DFT results

When an isolated MgO(110) slab of 10 cation planes built from the B1 (Fm-3m) phase (2 by 2 cell, top and bottom faces each with 2 × (O removed, NH put in its place) per 50 Å² cell) is calculated with r2SCAN+rVV10 (remark: not checked against measurements; sensitive to the arrangement of H; the k-mesh can miss a band edge), the electron affinity (EA) from the bulk conduction band minimum, higher-vacuum-level face is 0.34 eV and the bulk-based EA of the surface with the lower E<sub>vac</sub> is 0.12 eV.